Simulation summary

potassium gold carbide (KAuC$_2$) in P4/mmm, No. 123 | HSE06 hybrid DFT | volume: 24.3 Å3/atom
Cr$_2$ZrSiC$_4$ in P3m1, No. 156, at the lattice parameters of TiCr$_2$SiC$_4$ | HSE06 hybrid DFT (remark: without LO-TO splitting) | highest optical phonon frequency at Γ: 798 cm-1
silver nickel telluride (AgNiTe$_2$) in R$\bar{3}$m, No. 166 | DFT (PBEsol) | density of electronic states g(E) within roughly 0.2 eV on either side of the Fermi level: 0.580 states/eV per atom | mean Fermi velocity ⟨v$_F$⟩: 6.190 10⁵ m/s | Hill-averaged shear modulus G$_H$: 25.04 GPa | polycrystalline Young's modulus (Hill): 68.24 GPa | C$_{11}$: 116.4 GPa | C$_{12}$: 53.50 GPa
delafossite CoPdO$_2$ in R$\bar{3}$m, No. 166 | DFT (PBEsol) | density of electronic states g(E) within roughly 0.2 eV on either side of the Fermi level: 0.163 states/eV per atom | mean Fermi velocity ⟨v$_F$⟩: 5.265 10⁵ m/s